Computed values

Ga4PNAs2 (Pm, no. 6) was studied in MACE-MPA-0 (machine-learned potential), where its volume equals 20 Å3/atom. Ca4Ni (Pm-3m, no. 221) was studied in DFT (PBEsol), where its lowest zone-centre optic mode frequency (negative when imaginary) equals 73.33 cm^-1, its λ_e-ph equals 0.121 and its electronic MFP λ_e (T = 300 K) equals 19.40 nm. chalcopyrite AgInS2 (I-42d, no. 122) (+1.5% shear strain between [100] and [001]) was studied in CHGNet 0.3.0 (machine-learned potential), where its total energy per atom referenced to zero strain equals 0.105 meV atom⁻¹ and its shear component of the stress tensor equals 0.103 GPa. Sn2HfGeN4 (Cm, no. 8) (+2% uniaxial strain along [010]) was studied in r2SCAN meta-GGA, where its calculated minimum direct energy gap equals 1.925 eV. Within r2SCAN meta-GGA, NaSnH (P21/m, no. 11) is found to have a lattice parameter a of 5.017 angstrom, a unit-cell parameter b of 4.506 angstrom, a unit cell dimension c of 6.180 angstrom, a theoretical density of 3.649 g/cm³, an avg. NN distance r_NN of 2.036 angstrom and a β angle of the conventional unit cell of 111.6 degrees. Within r2SCAN meta-GGA, Ni3PdZn8 (Pm-3m) (remark: doubtful) is found to have a mean density of states in a window of roughly ±0.4 eV centred on E_F of 0.378 states/eV per atom. Within MS-PBEl, Ta6CuSn (Pm-3, no. 200) (remark: doubtful: the average over energy may be far from the value at the Fermi level itself, and can even change the other way) is found to have a mean density of states in a window of roughly ±0.2 eV centred on E_F of 1.306 states/eV per atom. Within DFT (PBEsol), ErAuCu4 (F-43m, no. 216) (+1.2% biaxial strain in the (001) plane) is found to have a net spin moment of 0.4 μB per atom.